Calculated properties

We ran DFT-LDA on perovskite SrTiO3 with 3 Sn for Ti in 8 formula units (one quasi-random cell, stress-free) (remark: not checked against measurements) and found that its energy relative to 0.625 perovskite SrTiO3 + 0.375 perovskite SrSnO3 is 36.7 meV per formula unit.